First-principles data

We ran HSE06-D3(BJ)//r²SCAN+rVV10 with a ωB97M-V cluster correction on the reaction O-SiH3* + NH2 → O-SiH2* + NH3 (hydrogen abstraction by a radical; following O-H* + SiH3(NiPr2) → O-SiH3* + HNiPr2; the grafted Si is bonded to one O of the surface) on low-cristobalite SiO₂(101) carrying 4.9 single (Q³) SiOH groups per 100 Å² (A_cell = 1.63 nm²) (remark: not checked against measurements) and found that its E(separated products) − E(separated reactants) is -0.71 eV, its ΔE (separated reactants → adsorbed products, before desorption) is -1.27 eV and its desorption energy of the gas-phase product is 0.56 eV.
We ran LAK on interstitial N in a stack of orthorhombic Hf0.5Zr0.5O2 between TiN(111) electrodes with 5.6 more O per nm² (1.5 angstrom from the electrode's outer atomic plane at interface no. 1, 6.3×10¹³ per square centimetre) (remark: one site in one model; the defect moves or rebonds away from this site; not checked against measurements) and found that its formation energy with E_F at the electrode Fermi level, relative to N₂ molecules is -2.91 eV.
We ran r²SCAN+rVV10 on a freestanding anatase-phase (I41/amd) TiO₂ nanosheet with (101) faces and 4 cation layers (-2% equibiaxial strain, adsorbate-free) (remark: not checked against measurements; the k-mesh can miss a band edge) and found that its χ (bulk CBM, two-surface average) is 5.09 eV.
When ClF₃-adsorbed hydroxylated α-Al₂O₃ (0001) surface, 15.3 bridging OH groups/nm² (adsorbed without dissociation, 0.73/nm²) is calculated with RPBE-D3//r²SCAN+rVV10 (remark: not checked against measurements), the adsorption energy, defined as E(adsorbate/surface) − E(surface) − E(free adsorbate) is -1.11 eV.
When Co in an interstitial position (Coᵢ) in Nb₄N₃ (I4/mmm) is calculated with r2SCAN, the partial charge on cobalt from Bader analysis is -1.24 e, the local magnetic moment on Co is 0.0 μB, the Ω_rel is 10.3 Å3 and the nearest Co–Nb separation is 2.22 Å.
When bond cleavage in NH₃* to yield NH₂* and H* on Ir(111) with an acetylacetonate adlayer of 1.9 ligands nm⁻² (1.61 nm² cell, acac: acetylacetonate) is calculated with harmonic transition-state theory on rev-vdW-DF2 (remark: this method missed its lab check on clean surfaces' barriers), the log10 k_f(200 °C) in s⁻¹ is 1.2, the log10 k_f(300 °C) in s⁻¹ is 3.3, the log10 k_f(400 °C) in s⁻¹ is 4.8 and the log10 k_b (s⁻¹ per site, unit coverages) at 300 °C is 7.3.
When a single vacancy (v_Cu) in Cu (Fm-3m) is calculated with PBEsol (remark: the same calculation in r2SCAN missed its lab check on diffusion in compounds, but not in pure metals), the migration energy barrier is 0.82 eV and the total diffusion activation energy (formation + migration) is 2.07 eV.
We ran r²SCAN + transition-state theory on interstitial H in amorphous In-Ga-Zn oxide (In:Ga:Zn = 3:1:1) (168-atom sample no. 6) (remark: a learned potential made the glass; the activation energy is too high, to judge by measurements) and found that its lg(D / cm² s⁻¹) at 100 °C for q = +1 is -22.1, its lg(D / cm² s⁻¹) at 200 °C for q = +1 is -17.8, its lg(D / cm² s⁻¹) at 300 °C for q = +1 is -15.0 and its lg(D / cm² s⁻¹) at 400 °C for q = +1 is -13.0.
When an O atom (bonded to 2 In and 1 Zn; 2.52 Å from the defect) at interstitial H (charge -1; as a hydroxyl; nearest metals Zn at 2.4 Å, Ga at 2.5 Å, In at 2.6 Å, In at 2.7 Å and Zn at 3.0 Å) in amorphous InGaZnO₄ quenched at 3 K/ps is calculated with HSE06 on r²SCAN geometries (remark: such values missed their lab check; a learned potential made the glass; it may ionize in a larger cell; metals trap two of the electrons, and in HSE06 such forms are almost never as stable as charge +1; includes a lasting rearrangement of the glass), the ¹⁷O NMR quadrupolar coupling parameter C_Q is 4.43 MHz.
We ran DD-RSH-CAM on C in an interstitial position (Cᵢ) in anosovite-type Ta₃N₅ (remark: a lower state may be missing; this method missed its lab check) and found that its most positive stable charge is 4 e and its lowest stable charge state is -2 e.
When an O atom (neighbours Ga at 1.90 Å (which has 4 O), Ga at 1.93 Å (5 O), Zn at 2.05 Å (6 O), Zn at 2.12 Å (4 O)) in non-crystalline Ga-Zn oxide of metal composition Ga:Zn = 2:1 (quenched sample no. 1, free of defects) is calculated with r2SCAN (remark: not checked against measurements; a learned potential made the glass), the initial-state contribution to the O 1s binding energy shift from the average over O atoms in the defect-free film is -0.15 eV.
When C in an interstitial position (Cᵢ) in AlN (charge -2, atom: Al with 1 C at 1.80 Å and 3 N at 1.89 to 1.92 Å, 1.8 Å from the defect) is calculated with r2SCAN, the ground-state partial charge on aluminum from Bader analysis is 2.35 e and the change in Al Bader charge relative to the perfect crystal is -0.05 e.